First-principles data

ZnY₄Si₃ [#25] by r²SCAN → calculated band gap 0.00 eV
ReTlKF₆ [#163] by HSE06 → calculated band gap 3.63 eV
Ba4SnTe5 [I4/mmm] by HSE06 → calculated band gap 1.41 eV
In₂MnZnBr₆ [#1] by HSE06 → calculated band gap 4.02 eV